formula; space group; case; theory; remark; result
amorphous InGaZnO4 (cooled at 3 K/ps); -; "O atom (bonded to 1 In, 1 Ga and 1 Zn; 2.88 Å from the defect) at an O vacancy holding two H (charge +2; as one H on metal and a hydroxyl; the missing O was bonded to 2 In, 1 Ga and 1 Zn; nearest metals Ga at 1.9 Å, Zn at 2.1 Å, In at 2.3 Å, In at 2.5 Å and Zn at 3.3 Å)"; r²SCAN; "such values missed their lab check; a learned potential made the glass; the sign means little, as η is near 1"; "¹⁷O quadrupole coupling C_Q (eQV_zz/h) 5.29 MHz; electric-field-gradient (EFG) asymmetry η 0.93"
a shorted capacitor of polar (Pca21) HfO2 (111) between Mo-ended MoN(0001) electrodes; -; 6 cation planes thick, NiAs-type MoN strained to fit the film, abrupt single-domain model, polarization counted from cubic fluorite; r2SCAN+rVV10; "not checked against measurements; the electrode is strained by up to 5.9%"; out-of-plane electric field E_film (negative if opposed to the polarization P) -0.6 MV/cm
step from cyclo[C(CHCH)CH(O)CHCHCHCH]* and O* (initial state) to cyclo[C(CHC)CH(O)CHCHCHCH]* and OH* (final state) on the Ru(10-11) facet; -; -; harmonic transition-state theory on rev-vdW-DF2; this method missed its lab check on barriers; "lg(kf/s⁻¹) at 200 °C, site-normalised, unit coverages 0.4; lg(kf/s⁻¹) at 300 °C, site-normalised, unit coverages 2.6; lg(kf/s⁻¹) at 400 °C, site-normalised, unit coverages 4.1; log₁₀(k_−1/s⁻¹), reverse step, per site with θ = 1 for each reacting adsorbate, T = 300 °C 3.9"
SiH3OC(CH3)(CHC(CH3)(O))(ads) → SiH2OC(CH3)(CHC(CH3)(O))(ads) + H(ads) on NiSi2(111) (Si-terminated); -; -; harmonic transition-state theory on r2SCAN+rVV10//rev-vdW-DF2; the same calculation in rev-vdW-DF2 missed its lab check on barriers; "log₁₀(k_−1/s⁻¹), reverse step, per site with θ = 1 for each reacting adsorbate, T = 300 °C -0.4; log10 of the reactive sticking coefficient at 300 °C 0.0"
orthorhombic SrAu3Al2; Pnma; r²SCAN geometry, b < c < a setting; r2SCAN + SOC; -; specific Sharvin conductance, (111) plane 0.285 ×10¹⁵ S/m²
wurtzite-phase AlN(0001) layer between two nickel (110) contacts held at the same potential; -; 8 cation planes in the film, lattice mismatch taken up by straining the fcc nickel, sharp-interface monodomain model; r2SCAN+rVV10; the same calculation in HSE06 missed its lab check; "electron SBH at the interface on the tail side of the polarization vector 3.39 eV; electron injection barrier at the electrode to which the polarization points 2.71 eV; depth of the valence-band maximum below the electrode Fermi level (P away from the interface) 1.52 eV; depth of the valence-band maximum below the electrode Fermi level (P toward the interface) 2.20 eV"
germanium (Ge); -; substitutional Mn, μ_tot(q = 0) = 3 μB, μ_tot(q = -1) = 4 μB; HSE06; may be a broken-symmetry spin state; "ΔQ in the one-dimensional configuration coordinate diagram (0/-1) 2.07 amu^½ Å; largest single-atom relaxation between charge states 0 and -1 0.07 Å"
wurtzite-structure GaN with 25% of its cation sites occupied by La; -; fully relaxed, single Ga36La12N48 SQS; PBEsol; the same calculation in r2SCAN+rVV10 missed its lab check; "basal-plane high-frequency permittivity ε∞,11, 3 ∥ c 7.22; extraordinary component of the high-frequency dielectric tensor, E ∥ c 7.26"